Computed values

orthorhombic barium difluoride by DFT-r2SCAN → magnetization M 0.00 μB per atom
Fe2Co3Ga in P-3m1 by DFT-r2SCAN → magnetization M 1.67 μB per atom
Fe4Co in No. 139 by DFT-r2SCAN → magnetization M 2.48 μB per atom
ZrP2O6F2 in P-3m1 by HSE06+D3 → magnetization M 0.00 μB per atom
Ba2SeO5 in No. 42 by DFT-r2SCAN → magnetization M 0.00 μB per atom
KAs4O6(N3) in P6/mmm by DFT-r2SCAN → magnetization M 0.00 μB per atom
Ba3Te4O11 in No. 2 by r²SCAN+rVV10 → magnetization M 0.00 μB per atom
Ca2CuIn3 in No. 8 by DFT-r2SCAN → magnetization M 0.00 μB per atom
LaMg4Ni2 in No. 139 by DFT-r2SCAN → magnetization M 0.00 μB per atom
KAg9Zn2 in No. 141 by DFT-r2SCAN → magnetization M 0.00 μB per atom
Li3Ca2SbO6 in No. 12 by DFT-r2SCAN → magnetization M 0.00 μB per atom
LuY(PO4)2 in I-4m2 by DFT-r2SCAN → magnetization M 0.00 μB per atom
Sc3Fe2Si3 in Cmcm by DFT-r2SCAN → magnetization M 0.00 μB per atom
Ba4AsBr5 in No. 71 by r²SCAN+rVV10 → magnetization M 0.00 μB per atom
SrCa5O6 in No. 12 by DFT-r2SCAN → magnetization M 0.00 μB per atom
Na3InCl6 in No. 163 by r²SCAN+rVV10 → magnetization M 0.00 μB per atom
LiSi2P3 in Cc by LAK → magnetization M 0.00 μB per atom
NaInTe2 in No. 72 by DFT-HSE06 → magnetization M 0.00 μB per atom
Cu2ZnSe2S in No. 36 by DFT-r2SCAN → magnetization M 0.00 μB per atom
Ta3Ga2N in No. 213 by DFT-r2SCAN → magnetization M 0.00 μB per atom
Sr2BN2Br in No. 166 by DFT-r2SCAN → magnetization M 0.00 μB per atom
BaPdH3 in P63/mmc by DFT-r2SCAN → magnetization M 0.00 μB per atom
orthorhombic MgB12C2 by r²SCANh → magnetization M 0.00 μB per atom
Ba4SnS5 in No. 8 by r²SCAN+rVV10 → magnetization M 0.00 μB per atom